Computed values

Bi1 Cr1 S2 (space group R-3m) by HISS -> maximum site-projected spin moment 2.986 Bohr magnetons
Fe1 In1 Ir2 (space group Fm-3m) by r2SCAN -> maximum site-projected spin moment 3.412 Bohr magnetons
Br4 Mn1 Rb2 (space group Fmmm), +2% uniaxial strain along [001] by BLYP -> maximum site-projected spin moment 4.460 Bohr magnetons
F1 H1 Mn1 O1 (space group Cmc2<sub>1</sub>) by HSE06 -> maximum site-projected spin moment 4.611 Bohr magnetons
NaLi2MoO4 (space group P-421m) by HSE06 -> maximum site-projected spin moment 0.821 Bohr magnetons
HfFeHg4 (space group F-43m) by HISS -> maximum site-projected spin moment 3.266 Bohr magnetons
F6 Mg1 Mn1 (space group P312) by mTASK -> maximum site-projected spin moment 3.021 Bohr magnetons
Cs1 Mn1 O4 Rb2 (space group I-42m) by r2SCAN -> maximum site-projected spin moment 1.565 Bohr magnetons